Calculated properties

Q: What does LAK give for KNbN2 [P41212]?
A: The net magnetic moment is 0.00 μB per atom.

Task: estimate the DFT-r2SCAN result for Mn4Al3 [C2/m].
Answer: volume 14.4 Å³ per atom